Calculated properties

crystal; case; theory; net unpaired spin inside the atomic Voronoi polyhedron [electrons]
Si; carbon–carbon complex (C_i–C_Si), charge 0, spin 1, about D2d symmetry, nucleus: Si with 1 C at 1.90 Å and 3 Si at 2.35 to 2.43 Å, 1.9 Å from the atom with the most spin, mean of 4 alike; PBEsol on HSE06 geometries; 0.058